Simulation summary

| Crystal | Symmetry | Functional | Debye temperature from elastic constants [K] |
|---|---|---|---|
| Ba3Sr3TiO8 | C2/m, No. 12 | rigid-ion Morse (force field) | 338.1 |